Calculated properties

1. Cu2Nb8O21 (No. 12), substitutional germanium impurity at the oxygen site (site 3 of 8), 1 in every 21 substituted: HSE06 hybrid DFT (remark: doubtful: the result may have an error that comes from the set-up or the analysis) mean distance from the doped site to its 3 nearest neighbours 2.446 Å
2. Be2Hf (P6/mmm), (11-20) surface, 3.8 Å film: optB86b-vdW work function 4.36 eV
3. BaPtTeO6 (No. 149), (11-20) slab, 10.5 Å thick film: DFT-LDA (remark: doubtful: the cells may differ in a second way, such as a distortion that only some of them made, so their differences needn't come from the stated change) electron affinity 5.05 eV
4. V3Ni (No. 223), substitutional bismuth impurity at the vanadium site, 1 in every 24 substituted: GGA-PBEsol substitution energy 1.77 eV